When the (0001) surface of Pd (R-3m) (20.4 Å film) is calculated with r²SCAN, the mean nearest-neighbor separation is 2.749 Å, the film thickness measured between the outermost atomic centers is 18.27 Å and the shortest interatomic distance is 2.749 Å.